AM05 predicts that Ni2RuSi6 (space group P-3m1, #164) (+3% shear strain between [11-20] and [1-100]) has a calculated VBM–CBM gap of 0.0 eV. hybrid DFT (HSE06) predicts that YGaInN3 (space group P3m1) has a calculated VBM–CBM gap of 2.4 eV. RPBE gives Pb2HfZrO6 (space group P4/mmm) a calculated VBM–CBM gap of 2.4 eV. MS2 predicts that TiZrCa2O6 (space group P4/mmm, #123) has a calculated VBM–CBM gap of 2.8 eV.